Computed values

ZrInSe3 (space group R-3); r2SCAN meta-GGA; elastic shear modulus: 13 GPa; Young's modulus (Y): 32 GPa
NiGaSi (space group F-43m), element: Ni; r2SCAN, harmonic; min ω_opt(Γ) (r2SCAN, < 0 if imaginary): 216 cm-1; highest q = 0 phonon frequency from the analytic part of the r2SCAN dynamical matrix: 281 cm-1; lowest r2SCAN phonon frequency at zone-boundary points q = G/2 (negative if imaginary): 86 cm-1; most negative vibrational frequency with the r2SCAN meta-GGA (0 if all frequencies are real): 0 cm-1; max. phonon freq. (r2SCAN): 316 cm-1; average phonon frequency (r2SCAN): 216 cm-1
Bi2SnSb2 (space group P-3m1), (01-11)-oriented surface; r2SCAN meta-GGA; vacuum work function: 4.23 eV
ZrBa4Sb4 (space group P-1); r2SCAN meta-GGA; mean atomic volume: 43.5 Å³ per atom
YAgGeTe3 (space group R3m), (11-20) surface; r2SCAN meta-GGA; surface energy: 0.42 J/m^2
LiSi11B6 (space group Cmce); r2SCAN meta-GGA; elastic shear modulus: 78 GPa; Young's modulus (Y): 189 GPa
Sc2AgTlTe4 (space group Cmcm), temperature: 300; Boltzmann equation in PET-MAD, on a structure that the potential relaxed and DFT didn't; off-diagonal share of the lattice thermal conductivity at 300 K in an MLIP-based BTE calculation: 22.24 %; four-phonon scattering fraction for heat-carrying phonons at 300 K (BTE, MLIP): 12.0 %; cutoff MFP giving half of the total lattice thermal conductivity at 300 K by the BTE with a machine-learned force field: 9.0 nm; a-axis lattice thermal conductivity at 300 K (BTE, machine-learned potential): 0.97 W/m·K; κ_ph,b (300 K, MLIP + BTE): 0.58 W/m·K; lattice thermal conductivity κ_L in the c direction at 300 K from the phonon BTE with a machine learning interatomic potential: 0.51 W/m·K
BeTe (space group P6_3mc), temperature: 300; r2SCAN+rVV10; κ_L along the highest-κ direction at 300 K (r2SCAN, BTE): 62.96 W/m·K; r2SCAN-BTE orientationally averaged lattice thermal conductivity at 300 K in the isotopically pure limit: 110.54 W/m·K; r2SCAN BTE 4ph share of heat-carrying phonon scattering at T = 300 K: 10.3 %; MFP below which phonons contribute 50% of κ_lat at 300 K (r²SCAN, BTE): 147.0 nm; r2SCAN-BTE κ_l ∥ a at 300 K: 62.96 W/m·K; lattice thermal conductivity along the b axis at 300 K (BTE, r2SCAN): 62.96 W/m·K